Simulation summary

Hf₄GaC₃ (space group P6₃/mmc) by r2SCAN → nearest-neighbour Hf–C distance 2.23 Å, nearest-neighbour Hf–Ga distance 2.93 Å
Pu₂HBr₃ (space group C2/m) by r2SCAN+rVV10 → nearest-neighbour Pu–H distance 2.39 Å, nearest-neighbour Pu–Br distance 2.92 Å
SrLaCuSe₃ (space group Pnma) by r2SCAN+rVV10 → nearest-neighbour Cu–Se distance 2.43 Å, nearest-neighbour La–Se distance 3.06 Å, nearest-neighbour Sr–Se distance 3.08 Å
SrCuAuSn2 (space group I-4m2) by r2SCAN → nearest-neighbour Au–Sn distance 2.69 Å, nearest-neighbour Cu–Sn distance 2.69 Å, nearest-neighbour Sr–Sn distance 3.58 Å